Calculated properties

Formula  Symmetry  Case  Theory  Remark  Result
Ge(100)-(2×1)-H phase with all dimers doubly occupied as H–Ge–Ge–H  -  band of the umbrella of CH3 bonded to C (mixed with the wag of CH2 bonded to C and N; 3 modes per cell) at the reacting site after the step Ge-H* + Hf(NEtMe)4 → Ge-Hf(NEtMe)3* + HNEtMe, slab model with a cell area of 1.3 nm²  rev-vdW-DF2  not checked against measurements; the product may have lower forms  I_IR per cell (E ⊥ surface) 13 km/mol
clean C54-TiSi2(001)  -  tetrakis(dimethylamido)hafnium adsorbed on a full inhibitor layer of bis(dimethylamino)dimethylsilane (bound by SiMe2(NMe2)2 → SiC4H12N* + C2H6N*; 1.3 per nm²), 1.57 nm² surface unit cell, gas-phase pressure of 10 Pa  transition-state theory on r²SCAN+rVV10  not checked against measurements; the slab has a lower form; with estimated vibrations  log10 of the fractional coverage of physisorbed or chemisorbed intact molecules in equilibrium with the gas at 250 °C, not counting reactions -9.4
amorphous mixed oxide of indium, gallium and zinc in the atomic proportions 3:1:1  -  O atom (bonded to 2 In and 1 Ga; 3.92 Å from the defect) at interstitial H (charge +1; as a hydroxyl; nearest metals In at 2.6 Å, In at 2.6 Å, In at 3.0 Å, Ga at 3.2 Å and In at 3.8 Å)  r2SCAN  such values missed their lab check; a learned potential made the glass  ¹⁷O C_Q 4.28 MHz; electric-field-gradient (EFG) asymmetry η 0.13
single Ru adatom on the Cu(100) surface whose outermost layer is one-quarter Zn  -  -  r²SCAN+rVV10  the added element's arrangement is assumed  minimum adatom–Cu distance in the ground-state adsorption geometry 2.44 angstrom; adsorption height at the most stable site, measured from the clean surface's topmost atom 1.60 angstrom; Bader charge in the ground-state adsorption site -0.09 e; abs(m_s) of the adatom from Hirshfeld partitioning, lowest-energy adsorption site 2.11 μB
SiH2(NHtBu)2 adsorbed on hydroxylated bixbyite Y2O3(111), with 3.1 bridging OH per nm²  -  molecular adsorption, coverage 0.52 nm⁻²  ωB97M-V//r²SCAN+rVV10  not checked against measurements  binding energy to the surface (negative if bound) -2.21 eV
wurtzite Al0.75Sc0.25N with In on 8.33% of the cation sites  -  stress-free, one quasi-random Al32Sc12In4N48 cell  r²SCAN+rVV10  this method missed its lab check  squared thickness-mode coupling factor k_t² 13.8 %
the gas-phase reaction Si(SiH3)F3 → Si(SiH3)F2 + F  -  -  r²SCAN-D4//PBE0-D3(BJ)  -  bond dissociation energy at 298 K (as an enthalpy) 648.4 kJ/mol
wurtzite AlN  P63mc  As on N's site, charge +1, spin 1/2, about C3v symmetry, nucleus: Al with 4 N at 1.86 to 1.93 Å, 4.77 Å from the atom with the most spin, mean of 3 alike  r²SCAN on HSE06 geometries  the sign means little, as η is near 1  ²⁷Al nuclear quadrupole coupling constant (NQCC) -5.75 MHz